Calculated properties

| compound | system | method | remark | binding energy (positive if bound) relative to interstitial F 7.2 Å into the bixbyite In2O3 (Fermi level at the VBM of bixbyite In2O3) [eV] |
|---|---|---|---|---|
| O vacancy–F complex near the amorphous Al₂O₃/bixbyite In₂O₃(001) interface | in bixbyite In₂O₃, 2.4 Å from interface 1 | DFT-r2SCAN | one site in one model; not checked against measurements | 3.04 |